r2SCAN+SOC gives a neutral Cu-on-Ag antisite in MgAgCu2 (I-4m2) (32-atom cell) a density of states within about 0.4 eV of the Fermi energy of 0.283 states/eV per atom.